Computed values

## ordered Cd0.5Zn0.5Se0.25Te0.75 (Pmm2, no. 25)
HSE06@PBE results
computed band-gap energy: 1.27 eV

## niobium tungsten carbide Nb5W3C8 (I4/mmm, no. 139)
LAK results
computed band-gap energy: 0.00 eV

## tungsten titanium oxide WTiO4 (P21/c, no. 14), (001) surface plane, 9.8 Å thick layer
DFT (PBEsol) results
remark: doubtful: the gap is so narrow that the bands may be crossed or inverted
computed band-gap energy: 0.11 eV

## Cs2Se (Pnma), (001) surface, 21.4 Å film
DFT (PBEsol) results
computed band-gap energy: 1.72 eV

## α-MoCl3
HSE06@PBE results
computed band-gap energy: 1.54 eV

## Nb2VN3 (Pmn21)
HSE06 hybrid DFT results
computed band-gap energy: 0.00 eV

## tungsten molybdenum rhenium sulfide W2MoReS8 (Pmm2, no. 25)
r2SCAN+rVV10 results
computed band-gap energy: 0.00 eV

## InGaAl2O6 (Cm)
HSE06@PBE results
computed band-gap energy: 4.38 eV

## ordered MgBr0.5Cl1.5 (Cm, no. 8)
HSE06@PBE results
computed band-gap energy: 6.17 eV

## Cd4BeSe2Te3(010) slab (Cm, no. 8), 6.5 Å thick layer
HSE06@PBE results
computed band-gap energy: 2.34 eV

## cubic ZnS(110) slab, 3.9 Å thick layer
HSE06@PBE results
computed band-gap energy: 3.94 eV
measured: bulk ZnS (zincblende, F-43m): band gap = 3.7 eV (300 K)

## sodium lanthanum titanium oxide NaLaTi2O6 (Amm2, no. 38)
RPBE results
computed band-gap energy: 2.18 eV